Calculations on an Ir interstitial defect in beta-silicon nitride (charge +2, spin 1/2, about Ci symmetry, nucleus: N with 3 Si at 1.75 to 1.76 Å and 1 Ir at 2.53 Å, 2.53 Å from the atom with the most spin, mean of 2 alike) with HSE06 yield a nitrogen-14 hyperfine interaction tensor eigenvalue closest to zero of 13.6 MHz, a nitrogen-14 hyperfine interaction tensor eigenvalue with the middle absolute value of 13.7 MHz, an A(¹⁴N) principal value (largest in magnitude) of 33.0 MHz and a core-polarization contribution to the ¹⁴N isotropic hyperfine coupling constant of -6.13 MHz.

With HSE06, we obtain for the C–Mg complex (C_N–Mg_B) in BN (boron nitride) in F-43m (charge +1, spin 1/2, about C1 symmetry, nucleus: N with 3 B at 1.50 to 1.52 Å and 1 Mg at 1.86 Å, 2.91 Å from the atom with the most spin) (remark: probably depends on the cell's size) a nitrogen-14 hyperfine interaction tensor eigenvalue closest to zero of -1.31 MHz, a nitrogen-14 hyperfine interaction tensor eigenvalue with the middle absolute value of -1.33 MHz, an A(¹⁴N) principal value (largest in magnitude) of 10.2 MHz and a core-polarization contribution to the ¹⁴N isotropic hyperfine coupling constant of -3.71 MHz.

With HSE06, we obtain for Ag replacing Al in wurtzite aluminum nitride in P63mc (charge 0, spin 1, about C1 symmetry, nucleus: N with 3 Al at 1.87 to 1.89 Å and 1 Ag at 2.17 Å, with the most spin) a nitrogen-14 hyperfine interaction tensor eigenvalue closest to zero of -0.71 MHz, a nitrogen-14 hyperfine interaction tensor eigenvalue with the middle absolute value of -1.75 MHz, an A(¹⁴N) principal value (largest in magnitude) of 32.8 MHz and a core-polarization contribution to the ¹⁴N isotropic hyperfine coupling constant of -11.7 MHz.

With HSE06, we obtain for Fe on Ga's site next to interstitial F in wurtzite GaN in P63mc (charge -1, spin 5/2, about Cs symmetry, nucleus: N with 3 Ga at 1.94 to 1.95 Å and 1 Fe at 1.98 Å, 1.98 Å from the atom with the most spin) a nitrogen-14 hyperfine interaction tensor eigenvalue closest to zero of 3.64 MHz, a nitrogen-14 hyperfine interaction tensor eigenvalue with the middle absolute value of 3.75 MHz, an A(¹⁴N) principal value (largest in magnitude) of 5.80 MHz and a core-polarization contribution to the ¹⁴N isotropic hyperfine coupling constant of -1.13 MHz.

Calculations on the N–N complex (N_O–N_O) in HfO2 (hafnia) in Pca21 (charge +1, spin 1/2, on the O site with 3 Hf at a mean 2.10 Å and the O site with 3 Hf at a mean 2.10 Å, about C1 symmetry, nucleus: N with 1 N at 1.37 Å and 4 Hf at 2.17 to 2.90 Å, part of the defect, 1.37 Å from the atom with the most spin) with HSE06 (remark: the electron may be partly the host's own) yield a nitrogen-14 hyperfine interaction tensor eigenvalue closest to zero of -9.32 MHz, a nitrogen-14 hyperfine interaction tensor eigenvalue with the middle absolute value of -10.2 MHz, an A(¹⁴N) principal value (largest in magnitude) of 33.5 MHz and a core-polarization contribution to the ¹⁴N isotropic hyperfine coupling constant of -14.0 MHz.